First-principles data

According to r2SCAN+rVV10, the reaction AsH2C(CH3)3(g) + Cl* → AsHC(CH3)3* + HCl(g) (exchange with a surface group; the molecule's H atom bonds to the surface group's Cl atom, and the rest of the molecule stays on the surface) at a surface In atom on otherwise bare InP(111)A-(2 × 2) surface (neighbouring P capped by H, 1.80 nm² simulation cell) has a d(H–Cl) at the TS (bond formed) of 1.36 angstrom, a R(As-H) in the transition-state geometry, bond broken of 2.26 angstrom, a R(In-Cl) in the transition-state geometry, bond broken of 3.38 angstrom and a lower bound on ν‡ (imaginary mode, absolute value) of 26 cm⁻¹.